First-principles data

PtC₂O₂Cl₂ in Cmcm, orthorhombic
functional: r2SCAN+D4
static dielectric constant: 3